First-principles data

When Al(N(CH3)2)2(Me-amd)* → Al(N(CH3)2)(Me-amd)* + N(CH3)2* on the Al/Ni-terminated NiAl(110) surface (Me-amd: N,N'-dimethylacetamidinate) is calculated with harmonic transition-state theory on optB88-vdW//rev-vdW-DF2 (remark: the same calculation in rev-vdW-DF2 missed its lab check on barriers), the log10 of the forward rate constant in s⁻¹ (200 °C) is 11.7, the log10 of the forward rate constant in s⁻¹ (300 °C) is 12.3, the log10 of the forward rate constant in s⁻¹ (400 °C) is 12.7, the log10 of the backward rate constant in s⁻¹ (300 °C, per site at unit coverages) is 8.5 and the log10 of the reaction probability per collision from the gas (300 °C) is 0.0.
We ran r²SCAN ΔSCF on r²SCAN+rVV10 geometries on a surface O atom (bonded to 2 Hf, and to C of the adsorbate; 0.5 Å below the adsorbate-free surface's top heavy atom) beside intact adsorbed hexafluoroacetylacetone (enol) on hydroxylated (-111) surface of monoclinic HfO2 with 2.3 terminal and 2.3 bridging OH groups per nm² (coverage 0.76 × 10¹⁴ cm⁻²) (remark: its lab check passed, but had no case like this; at best metastable, as a reacted form is lower; a bond of the surface opens) and found that its core-level O 1s binding energy (from the vacuum level of the adsorbate-free surface, calibrated to one measured line) is 537.06 eV, its core-level O 1s binding-energy shift (relative to the substrate's own line) is 1.85 eV, its initial-state part of the O 1s shift (relative to the substrate's own line) is 1.09 eV and its final-state (screening) part of the O 1s shift (relative to the substrate's own line) is 0.76 eV.
We ran PBEsol on Ru in Fm-3m (in tension along [100], other stresses relaxed) (remark: the same calculation in r2SCAN missed its lab check; in r2SCAN an instability sets in before the peak) and found that its ideal tensile strength (first peak of the true stress) is 51.6 GPa.
We ran HSE06 on r²SCAN geometries on an O atom (bonded to 3 In and 1 Zn at 2.09 to 2.26 Å) in amorphous indium gallium zinc oxide with an atomic ratio of In:Ga:Zn = 2:2:1 (no defects, quench #4) (remark: such values missed their lab check; a learned potential made the glass; the sign means little, as η is near 1) and found that its quadrupole coupling C_Q of ¹⁷O is -2.07 MHz.
We ran r²SCAN-D4//ωB97X-D3(BJ) on the gas-phase dissociative electron attachment e⁻ + SnMe3(OiPr) → SnMe3⁻ + OiPr (remark: not checked against measurements) and found that its thermochemical threshold energy at 0 K is 1.83 eV.
When the reaction O-H* + MoCl5 → O-MoCl4* + HCl at a full inhibitor layer of (dimethylamino)trimethylsilane (bound by SiMe3(NMe2) + H* → SiC3H9* + C2H7N; 2.8 per nm²) on non-crystalline SiO2 with 4.1 surface OH groups per square nanometer (surface cell area 1.45 nm²) is calculated with rev-vdW-DF2//r²SCAN+rVV10 (remark: not checked against measurements; one patch of a glass that a learned potential made; the separated products may be too high; the slab has a lower form), the reaction energy (from the separated reactants to the separated products) is 0.76 eV.
When BaHg in Pm-3m (r²SCAN geometry) is calculated with LAK + Boltzmann transport with a constant relaxation time (remark: the same calculation in r2SCAN missed its lab check on Hall coefficients for a constant mean free path; the mean Hall coefficient's sign depends on the scattering that is assumed), the ordinary weak-field Hall coefficient at 295 K (negative if electron-like) is -0.645 ×10⁻¹⁰ m³/C.
We ran r²SCAN+rVV10 on the reaction Si-CH3 + H2 → Si-H + CH4 of one molecule with one Si-CH3 bond in porous organosilicate glass (SiCOH) with two methyl groups to three Si (modelled as Si27C18O45H54) (at one 1.84 Å bond picked as typical, with the attacked Si bonded to 3 O and 1 C, and the leaving C to 3 H and 1 Si at angles of 111°, 111° and 111° to the bond, in the product) (remark: the glass is a bond-switching model) and found that its Bader charge of the attacked Si is 3.12 e and its Bader charge of the molecule's attacking H is -0.66 e.
We ran HSE06-D3(BJ)//r²SCAN+rVV10 on the ligand transfer F* + Si(CH3)4 → CH3* + SiF(CH3)3, which hands CH3 to a top Sr atom (originally bonded to 7 F) on (111)-oriented SrF2 surface (1.29 nm² supercell) (remark: not checked against measurements) and found that its adsorption energy before reaction (negative if bound) is -0.50 eV, its reaction energy (from the separated reactants to the separated products) is 1.50 eV, its reaction energy (from the separated reactants to the adsorbed products, before desorption) is 0.85 eV and its desorption energy of the gaseous product is 0.65 eV.
We ran r²SCAN-D4//ωB97X-D3(BJ) on the gas-phase dissociative electron attachment e⁻ + CClBrI → CClI + Br⁻ (remark: not checked against measurements) and found that its thermochemical threshold energy at 0 K is -0.81 eV.
We ran transition-state theory on ωB97M-V//r²SCAN+rVV10 on the reaction Si2H6 → SiH2(SiH3)* + H* (opening one of the surface's Si-Ge bonds) on dimerized (100) face of Si0.5Ge0.5 (2×1 reconstruction, every dimer atom singly H-terminated) (surface cell area 1.22 nm², p = 10 Pa) (remark: r2SCAN+rVV10 missed its lab check on sticking probabilities; one random arrangement of the alloy; with estimated vibrations) and found that its Arrhenius activation energy of the reaction from the adsorbed state (250 °C) is 2.19 eV, its log10 of the rate constant of the reaction from the adsorbed state in s⁻¹ (250 °C) is -8.3, its log10 of the reverse rate constant in s⁻¹ (250 °C) is -8.3 and its log10 of the reaction probability per collision (250 °C) is -20.1.
When Nb on Si's site paired with one Si vacancy in NbSi2 in P6222 is calculated with r²SCAN (remark: this method missed its lab check on diffusion in compounds), the effective formation energy (stoichiometric crystal at 300 °C) is 4.40 eV.